amorphous InGaO_x (In/Ga = 1/1), O atom (bonded to 3 Ga; 2.73 Å from the defect) at an O vacancy (charge +2; the missing O was bonded to 1 In and 3 Ga; nearest metals Ga at 2.2 Å, Ga at 2.3 Å, Ga at 2.3 Å, In at 2.7 Å and Ga at 3.0 Å); HSE06 on r2SCAN geometries (remark: such values missed their lab check; a learned potential made the glass); nuclear quadrupole coupling constant C_Q of ¹⁷O 6.34 MHz
amorphous InGaO_x (In/Ga = 1/5), O atom (bonded to 2 In and 2 Ga; 2.59 Å from the defect) at interstitial H (charge -1; as H on metal; nearest metals Ga at 1.6 Å, Ga at 2.3 Å, Ga at 2.4 Å, Ga at 2.9 Å and In at 3.2 Å); LAK on r2SCAN geometries (remark: such values missed their lab check; a learned potential made the glass; usually not the lowest form at this charge); nuclear quadrupole coupling constant C_Q of ¹⁷O -2.99 MHz
amorphous indium gallium zinc oxide with an atomic ratio of In:Ga:Zn = 2:3:1, O atom (neighbours Ga at 1.87 Å (which has 4 O), Zn at 2.03 Å (4 O), In at 2.19 Å (4 O); 2.61 Å from the defect) at interstitial H (charge -1; as H on metal; nearest metals Ga at 1.6 Å, In at 1.9 Å, Ga at 2.9 Å, In at 3.3 Å and Ga at 3.4 Å); LAK on r2SCAN geometries (remark: such values missed their lab check; a learned potential made the glass; usually not the lowest form at this charge; includes a lasting rearrangement of the glass); nuclear quadrupole coupling constant C_Q of ¹⁷O 5.63 MHz; EFG asymmetry parameter η 0.21
amorphous In-Ga-Zn oxide (In:Ga:Zn = 10:1:1), O atom (bonded to 2 In and 1 Zn; 3.79 Å from the defect) at interstitial H (charge +1; as a hydroxyl; nearest metals In at 2.6 Å, Ga at 2.7 Å, In at 2.7 Å, In at 3.3 Å and In at 3.4 Å); HSE06 on r2SCAN geometries (remark: such values missed their lab check; a learned potential made the glass; includes a lasting rearrangement of the glass); nuclear quadrupole coupling constant C_Q of ¹⁷O 4.89 MHz
amorphous Ga-Zn oxide (Ga:Zn = 5:1), O atom (of a hydroxyl; neighbours Ga at 1.87 Å (which has 4 O), Ga at 2.19 Å (5 O); H at 0.972 Å; 0.97 Å from the defect) at interstitial H (charge +1; as a hydroxyl; nearest metals Ga at 2.3 Å, Ga at 2.8 Å, Ga at 2.9 Å, Zn at 2.9 Å and Ga at 3.1 Å); LAK on r2SCAN geometries (remark: such values missed their lab check; a learned potential made the glass); nuclear quadrupole coupling constant C_Q of ¹⁷O -6.79 MHz; EFG asymmetry parameter η 0.71
amorphous indium gallium zinc oxide with an atomic ratio of In:Ga:Zn = 1:3:6, O atom (bonded to 1 In, 1 Ga and 2 Zn; 2.94 Å from the defect) at interstitial H (charge +1; as a hydroxyl; nearest metals Zn at 2.3 Å, Zn at 2.4 Å, Ga at 2.5 Å, Zn at 2.6 Å and Ga at 2.7 Å); HSE06 on r2SCAN geometries (remark: such values missed their lab check; a learned potential made the glass; the sign means little, as η is near 1); nuclear quadrupole coupling constant C_Q of ¹⁷O -2.94 MHz
amorphous indium gallium zinc oxide with an atomic ratio of In:Ga:Zn = 2:1:1, O atom (bonded to 2 In and 2 Zn; 3.20 Å from the defect) at an O vacancy with one H 2.6 Å away (charge -1; as H on metal; the missing O was bonded to 2 In and 2 Zn; the metals nearest to the vacant site are Zn at 1.6 Å, In at 1.9 Å, In at 2.1 Å, Zn at 2.5 Å and Zn at 3.5 Å); r2SCAN meta-GGA (remark: such values missed their lab check; a learned potential made the glass; metals trap two of the electrons, and in HSE06 such forms are almost never as stable as charge +1); nuclear quadrupole coupling constant C_Q of ¹⁷O 1.69 MHz; EFG asymmetry parameter η 0.89
amorphous InZnO_x (In/Zn = 2/1), O atom (bonded to 2 In and 2 Zn; 3.52 Å from the defect) at interstitial H (charge +1; as a hydroxyl; nearest metals Zn at 2.4 Å, In at 2.6 Å, Zn at 2.8 Å, In at 2.9 Å and In at 2.9 Å); r2SCAN meta-GGA (remark: such values missed their lab check; a learned potential made the glass); nuclear quadrupole coupling constant C_Q of ¹⁷O 1.42 MHz; EFG asymmetry parameter η 0.11
amorphous InZnO_x (In/Zn = 1/5), O atom (bonded to 3 Zn; to 4 Zn without the defect; 1.54 Å from the defect) at interstitial H (charge +1; as a hydroxyl; nearest metals Zn at 2.2 Å, Zn at 2.4 Å, Zn at 2.5 Å, Zn at 2.6 Å and Zn at 3.0 Å); LAK on r2SCAN geometries (remark: such values missed their lab check; a learned potential made the glass; includes a lasting rearrangement of the glass; the sign means little, as η is near 1); nuclear quadrupole coupling constant C_Q of ¹⁷O -2.23 MHz
amorphous Ga-Zn oxide (Ga:Zn = 2:1), O atom (bonded to 1 Ga and 2 Zn; 3.83 Å from the defect) at interstitial H (charge -1; as a hydroxyl; nearest metals Ga at 2.4 Å, Zn at 2.7 Å, Ga at 2.7 Å, Ga at 3.0 Å and Zn at 3.1 Å); LAK on r2SCAN geometries (remark: such values missed their lab check; a learned potential made the glass; metals trap two of the electrons; the sign means little, as η is near 1); nuclear quadrupole coupling constant C_Q of ¹⁷O -4.49 MHz
amorphous InGaO_x (In/Ga = 2/1), O atom (bonded to 3 In and 1 Ga; 3.20 Å from the defect) at an O vacancy with one H 4.4 Å away (charge +1; as H on metal; the missing O was bonded to 1 In and 2 Ga; the metals nearest to the vacant site are Ga at 2.1 Å, Ga at 2.5 Å, In at 2.7 Å, In at 3.1 Å and Ga at 3.2 Å); r2SCAN meta-GGA (remark: such values missed their lab check; a learned potential made the glass); nuclear quadrupole coupling constant C_Q of ¹⁷O -3.00 MHz; EFG asymmetry parameter η 0.51
amorphous indium gallium zinc oxide with an atomic ratio of In:Ga:Zn = 2:1:3, O atom (bonded to 1 In and 3 Zn; 3.83 Å from the defect) at interstitial H (charge -1; as a hydroxyl; nearest metals Zn at 2.1 Å, Zn at 2.3 Å, Zn at 2.4 Å, In at 2.5 Å and In at 2.7 Å); LAK on r2SCAN geometries (remark: such values missed their lab check; a learned potential made the glass; the structure isn't a minimum in HSE06; metals trap two of the electrons, and in HSE06 such forms are almost never as stable as charge +1; includes a lasting rearrangement of the glass; the sign means little, as η is near 1); nuclear quadrupole coupling constant C_Q of ¹⁷O -1.51 MHz
amorphous indium gallium zinc oxide with an atomic ratio of In:Ga:Zn = 1:4:1, O atom (bonded to 3 Ga at 1.81 to 2.08 Å), defect-free, quenched sample 4; LAK on r2SCAN geometries (remark: such values missed their lab check; a learned potential made the glass); nuclear quadrupole coupling constant C_Q of ¹⁷O 4.91 MHz
amorphous indium gallium zinc oxide with an atomic ratio of In:Ga:Zn = 3:2:1, O atom (bonded to 2 Ga and 1 Zn; 3.90 Å from the defect) at an O vacancy (charge 0; the missing O was bonded to 3 In; nearest metals In at 1.7 Å, In at 2.0 Å, In at 2.3 Å, Ga at 3.0 Å and Ga at 3.5 Å); r2SCAN meta-GGA (remark: such values missed their lab check; a learned potential made the glass); nuclear quadrupole coupling constant C_Q of ¹⁷O 4.98 MHz; EFG asymmetry parameter η 0.54
Ga$_{2}$O$_{3}$ with an amorphous structure, O atom (bonded to 3 Ga; 3.30 Å from the defect) at an O vacancy (charge 0; the missing O was bonded to 4 Ga; nearest metals Ga at 1.2 Å, Ga at 1.7 Å, Ga at 2.2 Å, Ga at 2.5 Å and Ga at 3.5 Å); HSE06 on r2SCAN geometries (remark: such values missed their lab check; a learned potential made the glass); nuclear quadrupole coupling constant C_Q of ¹⁷O 5.65 MHz
amorphous In-Zn oxide (In:Zn = 1:2), O atom (bonded to 2 In and 2 Zn; 2.61 Å from the defect) at an O vacancy with one H 2.9 Å away (charge -1; as H on metal; the missing O was bonded to 1 In and 3 Zn; the metals nearest to the vacant site are Zn at 1.5 Å, Zn at 1.6 Å, Zn at 1.9 Å, In at 2.7 Å and In at 2.9 Å); LAK on r2SCAN geometries (remark: such values missed their lab check; a learned potential made the glass; metals trap two of the electrons, and in HSE06 such forms are almost never as stable as charge +1); nuclear quadrupole coupling constant C_Q of ¹⁷O 1.76 MHz
amorphous InZnO_x (In/Zn = 1/1), O atom (bonded to 2 In and 2 Zn; 3.95 Å from the defect) at interstitial H (charge -1; as H on metal; nearest metals Zn at 1.6 Å, In at 2.0 Å, In at 2.7 Å, Zn at 2.7 Å and Zn at 2.8 Å); r2SCAN meta-GGA (remark: such values missed their lab check; a learned potential made the glass; usually not the lowest form at this charge; includes a lasting rearrangement of the glass); nuclear quadrupole coupling constant C_Q of ¹⁷O 2.49 MHz; EFG asymmetry parameter η 0.74
amorphous In-Ga-Zn oxide (In:Ga:Zn = 4:1:1), O atom (bonded to 3 In and 1 Ga; 3.28 Å from the defect) at an O vacancy (charge +2; the missing O was bonded to 2 In and 1 Ga; nearest metals In at 2.3 Å, Ga at 2.6 Å, In at 2.8 Å, Zn at 3.0 Å and In at 3.8 Å); r2SCAN meta-GGA (remark: such values missed their lab check; a learned potential made the glass); nuclear quadrupole coupling constant C_Q of ¹⁷O 2.90 MHz; EFG asymmetry parameter η 0.53
amorphous In-Ga-Zn oxide (In:Ga:Zn = 1:3:2), O atom (bonded to 2 In and 1 Ga; 2.74 Å from the defect) at an O vacancy holding one H (charge +1; as H on metal; the missing O was bonded to 2 In and 1 Ga; nearest metals In at 1.9 Å, In at 2.1 Å, Ga at 2.8 Å, Zn at 3.3 Å and Ga at 3.4 Å); HSE06 on r2SCAN geometries (remark: such values missed their lab check; a learned potential made the glass); nuclear quadrupole coupling constant C_Q of ¹⁷O 3.10 MHz
amorphous InGaO_x (In/Ga = 1/2), O atom (of a hydroxyl; neighbours Ga at 1.86 Å (which has 5 O), In at 2.28 Å (5 O); H at 0.973 Å; 0.97 Å from the defect) at interstitial H (charge +1; as a hydroxyl; nearest metals Ga at 2.5 Å, In at 2.9 Å, In at 2.9 Å, Ga at 3.0 Å and Ga at 3.2 Å); LAK on r2SCAN geometries (remark: such values missed their lab check; a learned potential made the glass; the structure isn't a minimum in HSE06); nuclear quadrupole coupling constant C_Q of ¹⁷O 7.33 MHz; EFG asymmetry parameter η 0.84
amorphous indium gallium zinc oxide with an atomic ratio of In:Ga:Zn = 2:1:2, O atom (bonded to 1 In and 3 Zn; 3.64 Å from the defect) at an O vacancy holding one H (charge +1; as H on metal; the missing O was bonded to 2 Ga and 1 Zn; nearest metals Ga at 1.7 Å, Zn at 2.1 Å, Ga at 2.8 Å, Zn at 2.9 Å and In at 3.4 Å); HSE06 on r2SCAN geometries (remark: such values missed their lab check; a learned potential made the glass; includes a lasting rearrangement of the glass); nuclear quadrupole coupling constant C_Q of ¹⁷O 2.58 MHz
amorphous GaZnO_x (Ga/Zn = 1/2), O atom (bonded to 1 Ga and 3 Zn; 3.03 Å from the defect) at interstitial H (charge -1; as a hydroxyl; nearest metals Zn at 2.2 Å, Zn at 2.4 Å, Zn at 2.4 Å, Zn at 2.4 Å and Zn at 2.7 Å); HSE06 on r2SCAN geometries (remark: such values missed their lab check; a learned potential made the glass; metals trap two of the electrons, and in HSE06 such forms are almost never as stable as charge +1; includes a lasting rearrangement of the glass); nuclear quadrupole coupling constant C_Q of ¹⁷O -2.29 MHz
amorphous GaZnO_x (Ga/Zn = 1/1), O atom (bonded to 2 Ga and 1 Zn; 3.62 Å from the defect) at interstitial H (charge -1; as H on metal; nearest metals Zn at 1.6 Å, Zn at 1.8 Å, Ga at 3.1 Å, Ga at 3.2 Å and Zn at 3.3 Å); HSE06 on r2SCAN geometries (remark: such values missed their lab check; a learned potential made the glass; usually not the lowest form at this charge); nuclear quadrupole coupling constant C_Q of ¹⁷O 5.35 MHz
amorphous indium gallium zinc oxide with an atomic ratio of In:Ga:Zn = 5:1:6, O atom (bonded to 2 In and 2 Zn; 3.75 Å from the defect) at interstitial H (charge -1; as a hydroxyl; nearest metals Ga at 2.4 Å, In at 2.5 Å, Ga at 2.5 Å, Zn at 2.6 Å and Zn at 2.6 Å); LAK on r2SCAN geometries (remark: such values missed their lab check; a learned potential made the glass; it may ionize in a larger cell; metals trap two of the electrons, and in HSE06 such forms are almost never as stable as charge +1; includes a lasting rearrangement of the glass); nuclear quadrupole coupling constant C_Q of ¹⁷O 3.46 MHz
InGaZnO$_{4}$ with an amorphous structure, O atom (bonded to 3 In and 1 Zn; 2.69 Å from the defect) at interstitial H (charge +1; as a hydroxyl; nearest metals Ga at 2.3 Å, In at 2.5 Å, Zn at 2.5 Å, In at 2.8 Å and In at 3.4 Å); LAK on r2SCAN geometries (remark: such values missed their lab check; a learned potential made the glass; includes a lasting rearrangement of the glass); nuclear quadrupole coupling constant C_Q of ¹⁷O 2.60 MHz
amorphous In-Ga-Zn oxide (In:Ga:Zn = 1:1:4), O atom (bonded to 3 In and 1 Zn; 3.25 Å from the defect) at an O vacancy with one H 3.0 Å away (charge -1; as H on metal; the missing O was bonded to 1 In and 2 Zn; the metals nearest to the vacant site are In at 1.5 Å, Zn at 1.7 Å, Zn at 2.6 Å, Ga at 3.1 Å and Zn at 3.1 Å); LAK on r2SCAN geometries (remark: such values missed their lab check; a learned potential made the glass; metals trap two of the electrons, and in HSE06 such forms are almost never as stable as charge +1); nuclear quadrupole coupling constant C_Q of ¹⁷O 1.98 MHz
amorphous InZnO_x (In/Zn = 5/1), O atom (bonded to 3 In; 3.04 Å from the defect) at an O vacancy (charge +2; the missing O was bonded to 4 In; nearest metals In at 2.2 Å, In at 2.2 Å, In at 2.4 Å, In at 2.4 Å and In at 3.0 Å); LAK on r2SCAN geometries (remark: such values missed their lab check; a learned potential made the glass); nuclear quadrupole coupling constant C_Q of ¹⁷O 5.51 MHz
amorphous In-Ga-Zn oxide (In:Ga:Zn = 1:1:2), O atom (bonded to 1 Ga and 2 Zn; 2.70 Å from the defect) at an O vacancy (charge 0; the missing O was bonded to 2 Ga and 1 Zn; nearest metals Ga at 1.5 Å, Ga at 1.7 Å, Zn at 2.0 Å, Zn at 3.5 Å and Ga at 3.6 Å); LAK on r2SCAN geometries (remark: such values missed their lab check; a learned potential made the glass; the sign means little, as η is near 1); nuclear quadrupole coupling constant C_Q of ¹⁷O 3.33 MHz
amorphous InZnO_x (In/Zn = 1/3), O atom (bonded to 1 In and 3 Zn; 3.25 Å from the defect) at an O vacancy holding one H (charge +1; as H on metal; the missing O was bonded to 4 Zn; nearest metals Zn at 1.9 Å, Zn at 2.0 Å, Zn at 2.0 Å, Zn at 3.0 Å and Zn at 3.5 Å); r2SCAN meta-GGA (remark: such values missed their lab check; a learned potential made the glass; the sign means little, as η is near 1); nuclear quadrupole coupling constant C_Q of ¹⁷O -1.49 MHz; EFG asymmetry parameter η 0.90
amorphous InGaO_x (In/Ga = 3/1), O atom (bonded to 4 In; 3.43 Å from the defect) at two interstitial H from a split H2 (charge 0; as one H on metal and a hydroxyl; the metals nearest to either H are In at 1.9 Å, In at 2.4 Å, Ga at 2.4 Å, In at 2.5 Å and In at 2.9 Å); r2SCAN meta-GGA (remark: such values missed their lab check; a learned potential made the glass); nuclear quadrupole coupling constant C_Q of ¹⁷O -3.08 MHz; EFG asymmetry parameter η 0.29